Computed values

DD-PBE0 on HSE06 geometries run on ordered Hf0.5Zr0.5O2 (Pc), H-Ti pair (H(i)–Ti(Hf)), polar orthorhombic phase, Hf and Zr in alternate (001) planes, charge 0, spin 1/2, about C1 symmetry, nucleus: O with 1 H at 0.97 Å, 1 Ti at 2.15 Å, 1 Hf at 2.26 Å and 1 Zr at 2.33 Å, 2.15 Å from the atom with the most spin finished: isotropic ¹⁷O hyperfine coupling a = 2.98 MHz, axial ¹⁷O hyperfine coupling b (A∥ = a + 2b) = -1.20 MHz, quadrupole coupling eQVzz/h of ¹⁷O = -6.16 MHz, net spin on the atom (in its Voronoi cell) = 0.008 electrons
HSE06-D3//r²SCAN+rVV10 run on GaMe3 adsorbed on GaN(10-10), with one F on each top Ga and one H on each top N, coverage 1.01 per nm², reacted: split into GaC2H6F (with F from the surface, on F) and CH3 (on Ga), 1 Ga-C bond opened (remark: not checked against measurements; other products may be lower) finished: reactive adsorption energy from the gas (negative if exothermic) = -1.75 eV
DFT (r2SCAN) run on RuAl (Pm-3m), free-standing 4.01 nm thick (110) film, 19 atomic layers, 300 K, current along [001], by projection on atomic spheres (remark: a slightly lower magnetic state may exist) finished: share of the ballistic conductance (layer 7 from the top, Al/Ru) = 5.1 %, share of the ballistic conductance (layer 8 from the top, Al/Ru) = 5.3 %, share of the ballistic conductance (layer 9 from the top, Al/Ru) = 5.3 %, share of the ballistic conductance (layer 10 from the top, Al/Ru) = 5.2 %
r²SCAN with semicore states run on amorphous indium zinc oxide with an atomic In:Zn ratio of 5:1, O atom (bonded to 3 In and 1 Zn at 1.98 to 2.25 Å), no defects, quench #7 (remark: such values missed their lab check; a learned potential made the glass) finished: quadrupole coupling C_Q of ¹⁷O = 1.78 MHz
r²SCAN+rVV10 run on strontium and niobium co-doped ZrO2, monoclinic P21/c polymorph, 6.25% and 12.5% of cation sites respectively, 0 GPa, Zr26Nb4Sr2O64 quasirandom supercell, single configuration finished: mean static permittivity (at fixed strain) = 21.7, lowest principal static permittivity (at fixed strain) = 17.2, middle principal static permittivity (at fixed strain) = 23.2, highest principal static permittivity (at fixed strain) = 24.8
HSE06 on r²SCAN geometries run on amorphous indium gallium zinc oxide with an atomic ratio of In:Ga:Zn = 4:1:1, Zn atom (bonded to 4 O; 3.58 Å from the defect) at an O vacancy holding one H (charge +1; as H on metal; the missing O was bonded to 2 In, 1 Ga and 1 Zn; nearest metals Ga at 1.6 Å, Zn at 2.1 Å, In at 2.4 Å, In at 2.5 Å and Ga at 3.2 Å) (remark: such values missed their lab check; a learned potential made the glass) finished: quadrupole coupling C_Q of ⁶⁷Zn = -15.0 MHz
rev-vdW-DF2 run on low-cristobalite SiO2(101) (single-silanol coverage: 4.9 nm⁻²), band of the O-H stretch of hydrogen-bonded OH bonded to Hf (one mode per cell) at the reacting site after the step O-Hf(C5H5)(NMe2)(OH)* + H2O → O-Hf(C5H5)(OH)2* + HNMe2 (earlier: HfCp(NMe2)3 binds at O-H and loses NMe2 as HNMe2, then H2O replaces the grafted group's NMe2 with OH, releasing HNMe2), lateral cell size 1.6 nm² (remark: not checked against measurements; the product may have lower forms) finished: infrared intensity (per cell, field normal to the surface) = 67 km/mol
DD-RSH-CAM run on GaAl3P4 (P-43m), H on P's site, an ordered alloy (remark: a charge may not be stable) finished: transition level above valence band (0/-1) = 2.25 eV, transition level below conduction band (0/-1) = 0.20 eV, transition level above valence band (-1/-2) = 2.29 eV, transition level below conduction band (-1/-2) = 0.16 eV
optB86b-vdW on r²SCAN geometries run on hexagonal MoP (P-6m2), W diffusion via vacancies, replacing molybdenum, with a molybdenum-site vacancy as its partner (remark: the same calculation in r2SCAN missed its lab check; a structure wasn't relaxed in its final electronic state) finished: activation energy of diffusion at a fixed vacancy concentration = 4.21 eV
optB88-vdW//rev-vdW-DF2 run on Si2H6* → SiH3SiH2* + H* on the Si-terminated Mo3Si(110) surface with 3.7 PF3/nm² preadsorbed, simulation cell of 1.35 nm² in the surface plane (remark: not checked against measurements; the layer rearranges into a higher form than its reference, and a lower one may exist) finished: reaction energy (each species adsorbed separately) = -0.39 eV
LAK with a full core hole on r²SCAN geometries run on a-InGaZnO4 at a low density of 4.75 g/cm³, mean spectrum of 8 random O atoms, melt-quench model no. 7, without defects, 1 eV smearing, energy calibration from the experimental ZnO peak position (remark: such values missed their lab check; a learned potential made the glass) finished: onset of the O K-edge absorption (where the cross-section reaches 0.25 Mb) = 531.70 eV, centroid of the O K-edge absorption (over 528 to 548 eV) = 538.61 eV, peak energy of the O K-edge absorption (the only peak) = 534.8 eV
RPBE run on a single Zn adatom on Fe(100) (remark: the same calculation in r2SCAN+rVV10 missed its lab check on barriers) finished: hopping diffusion barrier in the easiest direction = 0.265 eV, barrier for exchange with a surface atom = 0.608 eV